With PBE+D3, we obtain for As substituting for S (site 3 of 3) in Sn2S3Se [P3m1] (1 in 12) (remark: doubtful: the moment doesn't fit the electron count, so bands are partly filled on this k-mesh) a calculated largest gap near EF of 0.202 eV and a calculated E_LUMO − E_HOMO of 0.000 eV.